Calculated properties

| crystal | system | method | remark | highest occupied level relative to that of the polar Pca2_1 film, aligned at the anions [eV] | ΔE_CBM vs polar Pca21 film (anion alignment) [eV] |
|---|---|---|---|---|---|
| Ti-doped monoclinic ZrO₂ (P21/c) with 12.5% of cation sites substituted | clamped to the polar phase's (111) plane at -2% biaxial strain, in its own lowest orientation, one quasi-random Zr28Ti4O64 cell | HSE06 on r2SCAN+rVV10 geometries | not checked against measurements; the monoclinic phase is strongly distorted | -0.17 | 0.04 |
| tetragonal (P42/nmc) HfO2 with La on 6.25% of the cation sites and compensating vacancies on 1.56% of the O sites | clamped to the polar phase's (111) plane at +3% biaxial strain, in its own lowest orientation, one quasi-random Hf30La2O63 cell | HSE06 on r2SCAN+rVV10 geometries | not checked against measurements; the tetragonal cell is distorted, and is tetragonal only on average | 0.02 | 0.80 |
| Sc-doped antipolar orthorhombic Pbca HfO₂ with 6.25% Sc on the cation sites and 1.56% charge-compensating O vacancies on the O sites | clamped to the polar phase's (111) plane at -3% biaxial strain, in its own lowest orientation, one quasi-random Hf30Sc2O63 cell | HSE06 on r2SCAN+rVV10 geometries | not checked against measurements | -0.12 | 0.14 |
| vacancy-compensated Gd-doped Pca2₁ HfO₂, Gd on 6.25% of cation sites and vacancies on 1.56% of O sites | clamped to the polar phase's (111) plane at -2% biaxial strain, in its own lowest orientation, one quasi-random Hf30Gd2O63 cell | HSE06 on r2SCAN+rVV10 geometries | not checked against measurements; 4f levels left out | 0.00 | 0.00 |
| Ce-doped monoclinic ZrO₂ (P21/c) with 6.25% of cation sites substituted | clamped to the polar phase's (111) plane at +1% biaxial strain, in its own lowest orientation, one quasi-random Zr30Ce2O64 cell | HSE06 on r2SCAN+rVV10 geometries | not checked against measurements | -0.18 | 0.15 |
| aluminum-doped tetragonal ZrO₂ (space group P42/nmc) with Al on 12.5% of its cation sites and compensating vacancies on 3.12% of its O sites | clamped to the polar phase's (111) plane at +2% biaxial strain, in its own lowest orientation, one quasi-random Zr28Al4O62 cell | HSE06 on r2SCAN+rVV10 geometries | not checked against measurements; the polar phase is strongly distorted; the tetragonal cell is distorted, and is tetragonal only on average | 0.00 | 0.01 |
| vacancy-compensated La-doped Pca2₁ Hf₀.₅Zr₀.₅O₂, La on 12.5% of cation sites and vacancies on 3.12% of O sites | clamped to the polar phase's (001) plane at +2% biaxial strain, in its own lowest orientation, one quasi-random Hf14Zr14La4O62 cell | HSE06 on r2SCAN+rVV10 geometries | not checked against measurements; the polar phase is strongly distorted; the best-oriented polar phase is strongly distorted | -0.02 | 0.06 |
| antipolar o-phase (Pbca) of ZrO₂ in which N replaces 3.12% of the host anions and charge-balancing vacancies take up 1.56% of the O sublattice | clamped to the polar phase's (111) plane at 0% biaxial strain, in its own lowest orientation, Zr32O61N2 cell | HSE06 on r2SCAN+rVV10 geometries | not checked against measurements | 0.03 | -0.03 |
| antipolar o-phase (Pbca) of HfO₂ in which N replaces 3.12% of the host anions and charge-balancing vacancies take up 1.56% of the O sublattice | clamped to the polar phase's (111) plane at +2% biaxial strain, in its own lowest orientation, Hf32O61N2 cell | HSE06 on r2SCAN+rVV10 geometries | not checked against measurements | -0.02 | 0.04 |
| orthorhombic antipolar polymorph of ZrO₂ with Pbca symmetry | clamped to the polar phase's (101) plane at -3% biaxial strain, in its own lowest orientation | HSE06 on r2SCAN+rVV10 geometries | not checked against measurements | -0.06 | -0.08 |
| Sr-doped antipolar orthorhombic Pbca ZrO₂ with 6.25% Sr on the cation sites and 3.12% charge-compensating O vacancies on the O sites | clamped to the polar phase's (001) plane at 0% biaxial strain, in its own lowest orientation, one quasi-random Zr30Sr2O62 cell | HSE06 on r2SCAN+rVV10 geometries | not checked against measurements | -0.07 | 0.16 |
| HfO₂:Y (6.25 cat%) in the monoclinic P21/c phase with compensating V_O on 1.56% of sites | clamped to the polar phase's (111) plane at +3% biaxial strain, in its own lowest orientation, one quasi-random Hf30Y2O63 cell | HSE06 on r2SCAN+rVV10 geometries | not checked against measurements | -0.17 | -0.06 |